Within LDA on r2SCAN+rVV10 geometries, a free-standing (001) film of 6 cation layers cut from tetragonal (P42/nmc) Hf0.5Zr0.5O2 (indexed on a 3.6 × 3.6 × 5.2 Å cell, Hf and Zr in alternate planes, in-plane lattice relaxed, with areas as cut, bare) (remark: not checked against measurements; the film left that phase as it relaxed, and what it became depends on the search) is found to have a slab energy in excess of the bulk crystal divided by the total area of both surfaces of 1.190 J/m^2, an energy difference E − Em (m: bulk monoclinic P21/c phase) of 402.0 meV per cation and an absolute vacuum-level difference between the two surfaces of 0.00 eV.

Within r2SCAN on r2SCAN+rVV10 geometries, a freestanding polar orthorhombic (Pmn2_1) HfO₂ (011) slab with 5 cation layers (indexed on a 3.4 × 5.1 × 3.8 Å cell, with 1 × (OH⁻ added on the positive face and H⁺ added on the negative face) per 43 Å² cell, faces named by its polarization as cut) (remark: not checked against measurements; the film left that phase as it relaxed, and what it became depends on the search) is found to have a slab energy in excess of the bulk crystal and free H₂O at 0 K, divided by the total area of both surfaces of 0.917 J/m^2 and an energy measured from the monoclinic (P21/c) bulk and a reservoir of free H₂O at 0 K of 373.6 meV per cation.

a free-standing (010) film of 4 cation layers cut from monoclinic (P21/c) ZrO2 (bare) was studied in one-shot HSE06 on r2SCAN+rVV10 orbitals and geometries (remark: not checked against measurements; the film left that phase as it relaxed, and what it became depends on the search), where its slab energy in excess of the bulk crystal divided by the total area of both surfaces equals 1.091 J/m^2 and its energy difference E − Em (m: bulk monoclinic P21/c phase) equals 456.2 meV per cation.

Within r2SCAN+rVV10, a free-standing wurtzite (P6_3mc) GaN(0001) slab with 10 cation layers (bare) (remark: not checked against measurements; the relaxation didn't fully converge; unsure, as the film's gap is nearly or fully closed in r2SCAN+rVV10; includes the effect of the field from its faces' net charge) is found to have a slab energy in excess of the bulk crystal divided by the total area of both surfaces of 3.566 J/m^2 and a total energy minus that of bulk wurtzite (B4, P63mc) of 391.0 meV per cation.